r²SCAN predicts that Li on the Ti site (Li_{Ti}) in Pb2ZrTiO6 [R3m, no. 160] (remark: this charge state isn't settled) has a shortest Li–O bond length, q = +1 of 2.01 Å, a distance of the Li atom from the lattice site, charge +1 of 0.22 Å, a shortest Li–O bond length, q = -3 of 2.01 Å and a distance of the Li atom from the lattice site, charge -3 of 0.03 Å. DD-RSH-CAM gives Li on the Nb site (Li_{Nb}) in ζ-Nb2O5 (remark: this charge state isn't settled) a shortest Li–O bond length, q = +1 of 1.84 Å, a distance of the Li atom from the lattice site, charge +1 of 0.72 Å, a shortest Li–O bond length, q = -1 of 1.90 Å, a distance of the Li atom from the lattice site, charge -1 of 0.46 Å, a shortest Li–O bond length, q = -4 of 1.92 Å and a distance of the Li atom from the lattice site, charge -4 of 0.07 Å.